First-principles data

Within HSE06, N on O's site near the interface of amorphous Al2O3 on amorphous In3GaZn2O8 (6.9 Å into the amorphous In3GaZn2O8 from interface 1, at a site bonded to 1 Ga + 1 In + 2 Zn) (remark: one site in one model; a metastable level; the glass itself may hold the carrier; includes a wider rearrangement of the stack; not converged with the cell's size; this method missed its lab check; includes rebonding) is found to have an energy of the vertical +2 → +3 charge transition level measured from the valence band edge of amorphous In3GaZn2O8 of 0.30 eV, an E_rel (q: +2 → +3, after the vertical transition) of 1.55 eV and a configuration-coordinate difference ΔQ between the +3 and +2 charge states of 9.7 amu^½ Å.